DFT results

Q: What does SevenNet-0 (machine-learned potential) give for VGa3 (I4/mmm)?
A: The lowest optical phonon at the zone centre (negative if imaginary) is 86.49 cm⁻¹.

Q: What does CHGNet 0.3.0 (machine-learned potential) give for Sr$_{2}$CuZnO$_{4}$ (strontium copper zinc oxide) (P4/mmm, no. 123) (+2% biaxial strain in the (001) plane, other dimensions held)?
A: The lowest optical phonon at the zone centre (negative if imaginary) is 43.43 cm⁻¹.

Q: What does SevenNet-l3i5 (machine-learned potential) give for the Hf-Nb-Ru compound Hf$_{3}$Nb$_{5}$Ru$_{4}$ (I4/mmm, no. 139) (+2% uniaxial strain along [001])?
A: The lowest optical phonon at the zone centre (negative if imaginary) is -42.82 cm⁻¹.

Q: What does r2SCAN meta-GGA give for CaCdAsH (P6$_{3}$mc, no. 186) (+1.5% uniaxial strain along [11-20], other dimensions held)?
A: The lowest optical phonon at the zone centre (negative if imaginary) is 58.66 cm⁻¹, the mean electronic relative permittivity is 8.192 and the long-wavelength refractive index (mean over directions) is 2.862.

Q: What does DFT (PBEsol) give for L12 Pd$_{3}$Sn (Pm$\bar{3}$m, no. 221)?
A: The lowest optical phonon at the zone centre (negative if imaginary) is 111.2 cm⁻¹.

Task: estimate the DFT (PBEsol) result for CaYS$_{2}$ (calcium yttrium sulfide) (P6$_{3}$/mmc, no. 194).
Answer: lowest optical phonon at the zone centre (negative if imaginary) 73.23 cm⁻¹, resistivity from phonons at 300 K (in the basal plane) 25.66 μΩ cm, resistivity from phonons at 300 K (along c) 25.00 μΩ cm, electron-phonon coupling constant λ 0.320 and electrons' mean free path at 300 K 7.691 nm

Q: What does HSE06 hybrid DFT give for ScAlWO$_{6}$ (scandium aluminum tungsten oxide) (P$\bar{3}$1c, no. 163)?
A: The lowest optical phonon at the zone centre (negative if imaginary) is 36.47 cm⁻¹.

Task: estimate the r2SCAN meta-GGA result for SrPbMgO$_{2}$ICl (Cm, no. 8) (on the lattice of SrPbCdO2ICl).
Answer: lowest optical phonon at the zone centre (negative if imaginary) 48.58 cm⁻¹

Task: estimate the PET-OMAD-S (machine-learned potential) result for Ta2NbRu (P4/mmm) (-2.25% biaxial strain in the (100) plane, other dimensions held).
Answer: lowest optical phonon at the zone centre (negative if imaginary) 123.0 cm⁻¹

Q: What does DFT (PBEsol) give for ordered ZrIn$_{0.5}$Al$_{0.5}$ (P4/mmm, no. 123) (+0.5% biaxial strain in the (100) plane)?
A: The lowest optical phonon at the zone centre (negative if imaginary) is 100.7 cm⁻¹.

Q: What does PET-OMat-S (machine-learned potential) give for the Ta-Cu-Al compound Ta$_{3}$CuAl$_{2}$ (P2/m, no. 10)?
A: The lowest optical phonon at the zone centre (negative if imaginary) is 53.28 cm⁻¹.

Task: estimate the PET-OMat-S (machine-learned potential) result for the W-Pt-Ru compound WPtRu (P4/nmm, no. 129).
Answer: lowest optical phonon at the zone centre (negative if imaginary) 45.23 cm⁻¹

Q: What does SevenNet-0 (machine-learned potential) give for Y2BiSbTe6 (Pm)?
A: The lowest optical phonon at the zone centre (negative if imaginary) is 27.17 cm⁻¹.

Task: estimate the HSE06 hybrid DFT result for MgSbSe$_{2}$Br (C2/m, no. 12).
Answer: lowest optical phonon at the zone centre (negative if imaginary) 45.97 cm⁻¹

Task: estimate the PET-OMat-S+D3(BJ) (machine-learned potential) result for HfZrNiS4 (Cm) (+2% biaxial strain in the (001) plane, other dimensions held).
Answer: lowest optical phonon at the zone centre (negative if imaginary) 93.44 cm⁻¹

Q: What does r2SCAN meta-GGA give for CuAl$_{2}$Se$_{3}$Br (Cm, no. 8)?
A: The lowest optical phonon at the zone centre (negative if imaginary) is 47.80 cm⁻¹, the mean electronic relative permittivity is 5.363 and the long-wavelength refractive index (mean over directions) is 2.316.

Task: estimate the HSE06 hybrid DFT result for In$_{2}$C$_{3}$N$_{6}$ (C2/m, no. 12) (+3% uniaxial strain along [100], other dimensions held).
Answer: lowest optical phonon at the zone centre (negative if imaginary) -68.34 cm⁻¹

Q: What does DFT-LDA give for AlSb (aluminum antimonide) (P4$_{2}$/mnm, no. 136)?
A: The lowest optical phonon at the zone centre (negative if imaginary) is 10.80 cm⁻¹.

Task: estimate the WC result for the Mo-Cu compound Mo$_{3}$Cu (P2/m, no. 10).
Answer: lowest optical phonon at the zone centre (negative if imaginary) 61.61 cm⁻¹

Q: What does DFT (PBEsol) give for CrSbF$_{6}$ (R$\bar{3}$, no. 148) (+1.5% shear strain between [1-100] and [0001])?
A: The lowest optical phonon at the zone centre (negative if imaginary) is 87.51 cm⁻¹.

Q: What does rVV10 give for V$_{3}$S$_{5}$Se (Cm, no. 8)?
A: The lowest optical phonon at the zone centre (negative if imaginary) is 84.18 cm⁻¹.

Task: estimate the HSE06 hybrid DFT result for CdZrSeO$_{6}$ (P312, no. 149).
Answer: lowest optical phonon at the zone centre (negative if imaginary) 51.48 cm⁻¹

Task: estimate the r2SCAN meta-GGA result for hexagonal MoSi$_{2}$ (+1.8% shear strain between [1-100] and [0001]).
Answer: lowest optical phonon at the zone centre (negative if imaginary) 199.3 cm⁻¹

Task: estimate the DFT (PBEsol) result for Na3HgF6 (R3) (at 8 GPa).
Answer: lowest optical phonon at the zone centre (negative if imaginary) 76.00 cm⁻¹